LC-ωPBE-D3(BJ)/SMD//B3LYP-D4 with no outer waters gives the aqueous conversion of [Ce(C3H2O4)(H2O)8]⁺ (tricapped trigonal prismatic, doublet, ligand bound by 1 carboxyl O) to [Ce(C3H2O4)(H2O)5]⁺ (capped trigonal prismatic, doublet, ligand bound by 2 carboxyl O) (balanced by liquid water; ligand, in any protonation state: malonate) (remark: not checked against measurements) a standard Gibbs energy change at 25 °C of -21.0 kJ/mol.
PBE0-D3(BJ)/SMD//B3LYP-D4 with no outer waters gives the aqueous conversion of [FeCl(OH)(H2O)4] (octahedral, quintet) to [FeCl(OH)(H2O)2] (tetrahedral, quintet) (water gained or lost referenced to the liquid) (remark: not checked against measurements) a standard Gibbs energy change at 25 °C of -17.5 kJ/mol.
PBE0-D3(BJ)/SMD//B3LYP-D4 with no outer waters predicts that the aqueous conversion of [CdF2(H2O)4] (distorted octahedral, singlet) to [CdF2(H2O)2] (tetrahedral, singlet) (balanced by liquid water) (remark: not checked against measurements) has a standard Gibbs energy change at 25 °C of -4.5 kJ/mol.
LC-ωPBE-D3(BJ)/SMD//B3LYP-D4 with no outer waters predicts that the aqueous conversion of [Fe(C6H4O2)(H2O)4] (octahedral, quintet, ligand bound by 2 phenolic O) to [Fe(C6H5O2)(OH)(H2O)2] (trigonal bipyramidal, quintet, ligand bound by 1 phenolic O and 1 phenolic OH, protonated at coordinated phenolic O) (balanced by liquid water; ligand, in any protonation state: catecholate) (remark: not checked against measurements) has a standard Gibbs energy change at 25 °C of -1.0 kJ/mol.
r²SCAN-D4/SMD//B3LYP-D4 with no outer waters predicts that the aqueous conversion of [RuO(HO2)(O2)(OH)(H2O)] (trigonal bipyramidal, triplet, ligand bound by 2 O, protonated at O) to [RuO(HO2)2(OH)2] (trigonal bipyramidal, singlet, ligand bound by 2 O, protonated at O ×2) (balanced by liquid water; ligand, in any protonation state: peroxide) (remark: not checked against measurements; a ligand is largely a radical, so the oxidation state is only formal) has a standard Gibbs energy change at 25 °C of -21.0 kJ/mol.
LC-ωPBE-D3(BJ)/SMD//B3LYP-D4 with no outer waters predicts that the aqueous conversion of [Sr(C2H4NO2)(H2O)7]⁺ (dodecahedral, singlet, ligand bound by 1 carboxyl O) to [Sr(C2H4NO2)(H2O)6]⁺ (square antiprismatic, singlet, ligand bound by 1 amine N and 1 carboxyl O) (balanced by liquid water; ligand, in any protonation state: glycinate) (remark: not checked against measurements) has a standard Gibbs energy change at 25 °C of -0.7 kJ/mol.
PBE0-D3(BJ)/SMD//B3LYP-D4 with no outer waters predicts that the aqueous conversion of [Ce(C2H5NO2)(OH)(H2O)5]³⁺ (distorted dodecahedral, singlet, ligand bound by 2 carboxyl O, protonated at amine N) to [Ce(C2H5NO2)(OH)(H2O)6]³⁺ (dodecahedral, singlet, ligand bound by 1 carboxyl O, protonated at amine N) (balanced by liquid water; ligand, in any protonation state: glycinate) (remark: not checked against measurements) has a standard Gibbs energy change at 25 °C of 7.7 kJ/mol.
PBE0-D3(BJ)/SMD//B3LYP-D4 with no outer waters gives the aqueous conversion of [MoO2(C2H2O4)(C2O4)(OH)]⁻ (distorted octahedral, singlet, ligand bound by 3 carboxyl O, protonated at carboxyl O ×2) to [MoO2(C2HO4)(C2O4)]⁻ (octahedral, singlet, ligand bound by 4 carboxyl O, protonated at carboxyl O) (balanced by liquid water; ligand, in any protonation state: oxalate) (remark: not checked against measurements) a standard Gibbs energy change at 25 °C of -17.0 kJ/mol.